Within r2SCAN+rVV10, (001)-oriented polar orthorhombic Hf0.5Zr0.5O2 (space group Pca2_1) between short-circuited (110)-oriented tungsten electrodes (8 cation planes thick, ordered alloy, bcc W strained to fit the film, abrupt single-domain model, polarization counted from cubic fluorite, with Ti in place of all the outermost cations at its top interface, polarized toward the top interface) (remark: not checked against measurements) is found to have an internal electric field along the film normal (positive along the polarization) of 1.7 MV/cm.

a shorted capacitor of wurtzite Al0.67Sc0.33N (0001) between Al(111) electrodes (8 cation planes thick, ordered alloy with zigzag chains of the rarer cation, fcc Al strained to fit the film, abrupt single-domain model, with 1/3 H added for each outermost cation at its top interface, polarized away from the top interface) was studied in PBEsol on r2SCAN+rVV10 geometries (remark: not checked against measurements; an electrode reconstructed), where its internal electric field along the film normal (positive along the polarization) equals 0.7 MV/cm.